Computed values

Task: estimate the r²SCAN+SOC result for a Ga dopant on a Ge site (Ga_Ge) in Ba2Mg6Ge3 (space group P31m, no. 157) (on 1 of 9 sublattice sites).
Answer: density of states within about 0.4 eV of the Fermi energy 0.363 states/eV per atom

Q: What does GGA-PBEsol give for an Ag dopant on a Ni site (Ag_Ni) (next to 4 Co and 8 Ni) in CoNi6Cu (space group P4/mmm, no. 123) (on 1 of 24 sublattice sites)?
A: The density of states within about 0.4 eV of the Fermi energy is 1.271 states/eV per atom, the degree of spin polarisation around EF is -62.37 %, the M_tot per cell is 20.11 Bohr magnetons and the maximum site-projected spin moment is 1.771 Bohr magnetons.

Q: What does r²SCAN give for MgPtGa3 (space group I4mm, no. 107)?
A: The density of states within about 0.4 eV of the Fermi energy is 0.319 states/eV per atom.

Task: estimate the r²SCAN+SOC result for a Ga dopant on a Pt site (Ga_Pt) (next to 3 Cu and 9 Pt) in Pt6Pd2Cu (space group P-6m2, no. 187) (x_Ga = 4.17%) (remark: doubtful).
Answer: density of states within about 0.4 eV of the Fermi energy 1.107 states/eV per atom

Q: What does OFR2 give for a neutral Pt monovacancy (V_Pt) in Mo6PtAl (space group P-4m2, no. 115) (32-atom host supercell)?
A: The density of states within about 0.4 eV of the Fermi energy is 0.744 states/eV per atom.

Q: What does GGA-PBEsol give for Ag5InSn (space group C2/c)?
A: The density of states within about 0.4 eV of the Fermi energy is 0.255 states/eV per atom.

Q: What does GGA-PBEsol give for YbOs2Si2 (space group I4/mmm, no. 139)?
A: The density of states within about 0.4 eV of the Fermi energy is 0.501 states/eV per atom.

Task: estimate the GGA-PBEsol result for Ba2Pt3AgSn4 (space group P-4m2, no. 115).
Answer: density of states within about 0.4 eV of the Fermi energy 0.506 states/eV per atom